r²SCAN+rVV10 run on monoclinic PtSi2As2 in No. 14 finished: heat of formation = -0.26 eV atom⁻¹
Eliashberg theory (on r²SCAN's linear response, with PBEsol's spin-orbit correction) run on trigonal HfTa4MoAs6 in No. 156, spin-orbit: if heavy finished: Tc (iso. Eliashberg, r2SCAN, incl. any SOC correction) = 0.0 K, anisotropic Eliashberg Tc (r2SCAN, with any spin-orbit correction) = 0.0 K, EPC constant λ (r2SCAN, SOC-corrected where applicable) = 0.18, r2SCAN logarithmically averaged phonon energy ħω_log, with the spin-orbit coupling correction if any = 16.5 meV, Sommerfeld coefficient γ (r2SCAN, SOC-corrected where applicable) = 6.97 mJ/(mol K²), electron–phonon coupling constant times mean square phonon energy = 73 meV²
r²SCAN+U run on orthorhombic Fe3TaSb2O12 in No. 65 finished: computed band gap Eg = 2.04 eV
r²SCAN run on monoclinic TaBeB in No. 12 finished: K0 = 252 GPa
HSE run on rhombohedral Li2TiO2 in No. 160 (remark: or more) finished: largest principal hole effective mass (HSE06) = 50 m_0, min[E_VB1(k) − E_VB2(k)] for the top two valence bands near the VBM (HSE06) = 3.00 eV
DD-r²SCANH with spin-orbit coupling run on monoclinic ZnAl2SnN4 in No. 7 finished: computed band gap Eg = 3.80 eV
r²SCAN+rVV10 run on cubic SrThAsN(100) surface in No. 216 finished: ionisation energy = 3.21 eV
optB86b-vdW run on orthorhombic Ag2Bi4O6(CO3) in No. 42 finished: V/N = 14.8 Å3/atom
r²SCAN run on rhombohedral Ag3Au3Ge10P12(0001) surface in No. 160 (remark: may be polar) finished: surface energy = 0.87 J m⁻²
r²SCAN+rVV10 run on NaLiMgTe2 in P3m1 finished: heat of formation = -1.13 eV atom⁻¹
r²SCAN+rVV10 run on monoclinic Ga2Se5 in No. 5 finished: K0 = 20 GPa
phonons alone in PBEsol, with the spins held in order, at 300 K run on cubic Fe3Pt in No. 225 finished: phonon contribution to the electrical resistivity at 300 K = 3.67 uOhm cm, phonon-limited electron mean free path at 300 K = 48.2 nm
r²SCAN+rVV10 run on cubic Sr3SbO in No. 221 finished: V/N = 26.2 Å3/atom
r²SCAN+rVV10 run on orthorhombic MgHg2Se3 in No. 36 finished: net magnetization = 0.00 μB per atom
r²SCAN run on orthorhombic MoRhSi in No. 62 finished: heat of formation = -0.58 eV atom⁻¹
r²SCAN+rVV10 run on CsI2Cl5 in P21/m finished: ρ_calc = 3.60 g/cm³, E_coh = 2.15 eV atom⁻¹
r²SCAN run on hexagonal Fe9Ga2Ge3Te8 in No. 187 (remark: the magnetic order is undecided) finished: maximum magnetic moment on an individual atom = 2.81 Bohr magnetons, μ0M = 0.50 T, absolute spin polarisation at the Fermi level = 29 %, ferromagnetic stabilization energy relative to the lowest competing magnetic order = 0.0 meV per magnetic atom
r²SCAN run on hexagonal MoOs4B5 in No. 187 finished: K0 = 352 GPa
AMSET without the carriers' screening of phonons (r²SCAN's bands fitted to HSE06's, with spin-orbit coupling) run on Te8S in C2, temperature: 900, bands: hse06, carriers: electrons, doping: 19 finished: relative contribution of polar optical phonons to electron scattering in the pure crystal at 900 K = 72 %, polar optical phonon scattering rate of electrons in the pure crystal at 900 K = 84.2 per ps, Seebeck coefficient calculated with AMSET at 900 K and an electron concentration of 10¹⁹ cm⁻³ = -464 uV/K
an optimally tuned hybrid (PBE-based) run on rhombohedral Tl2ReTcSe4 in No. 148 finished: SR exact-exchange weight from optimal tuning = 23.3 %, Wannier function spread (tuning orbital) = 3.30 Å²
HSE run on tetragonal InRhTeO6 in No. 102 finished: V/N = 11.5 Å3/atom
r²SCAN run on tetragonal PaB4 in No. 127 finished: G = 208 GPa, tensile modulus = 477 GPa
r²SCAN run on Y5Ge6 in Cmmm finished: V/N = 22.3 Å3/atom
HSE run on monoclinic Zn2BiSb3 in No. 14 finished: computed minimum direct energy gap = 0.76 eV
r²SCAN run on LuYCo4 in P-3m1, (0001) surface finished: E_vac − EF = 2.60 eV
r²SCAN run on tetragonal LaIr2BeSi in No. 107 finished: heat of formation = -0.93 eV atom⁻¹
r²SCAN run on trigonal Sc3Zr5N in No. 156 finished: spin polarization of the current (negative for minority spin) = -25 %, ħω_p (minimum over directions) = 1.72 eV, max. eigenvalue of the ωp tensor = 2.63 eV, resistivity scaling figure of merit ρ0 × λ = 26.8 10⁻¹⁶ Ω m², best-axis resistivity scaling figure of merit ρ0 × λ = 16.3 10⁻¹⁶ Ω m², ρ × λ (worst-case axis) = 39.3 10⁻¹⁶ Ω m²
Boltzmann equation in PET-MAD, on a structure that the potential relaxed and DFT didn't run on monoclinic Sr2CrVO7F in No. 4, temperature: 300 finished: MLIP-BTE fraction of phonon thermal conductivity arising from intermode tunneling at 300 K = 52.83 %, four-phonon scattering fraction for heat-carrying phonons at 300 K (BTE, MLIP) = 26.0 %, phonon MFP at 50% of cumulative κL at 300 K from the Boltzmann transport equation with an MLIP = 3.2 nm, lattice thermal conductivity κa at 300 K (Boltzmann transport, ML potential) = 0.92 W/mK, MLIP-based phonon thermal conductivity in the b direction at 300 K from Boltzmann transport theory = 0.88 W/mK, κL,c(300 K) from MLIP + phonon BTE = 0.89 W/mK
r²SCAN, static, by perturbation theory run on Be2ThB2O7 in Pmn21 finished: static SHG d_max (parallel polarizations) = 2.40 pm/V, static Kurtz–Perry effective NLO coefficient dKP = 1.70 pm/V
r²SCAN+rVV10 run on hexagonal Tl2TiW2Se6 in No. 189 finished: K0 = 60 GPa
r²SCAN+U run on triclinic CoRh5V6O24 in No. 1 finished: ρ_calc = 5.65 g/cm³, energy above the convex hull of competing phases = 32 meV per atom, density of states at the Fermi energy = 0.22 per eV per atom
r²SCAN+U run on monoclinic La5W2O12 in No. 12 finished: net magnetization = 0.00 μB per atom